DFT results

At the r2SCAN level, SbNO (space group Cc, #9) (+1% biaxial strain in (001), no Poisson relaxation) shows an energy relative to the unstrained cell of 0.671 meV/atom and a mean in-plane stress, positive in tension of 0.530 GPa.
According to PET-OMAD-S+D3(BJ) (machine-learned potential), beta-divanadium pentoxide (space group P2$_{1}$/m, #11) (+2.4% biaxial strain in (001), no Poisson relaxation) has an energy relative to the unstrained cell of 10.61 meV/atom and a mean in-plane stress, positive in tension of 5.973 GPa.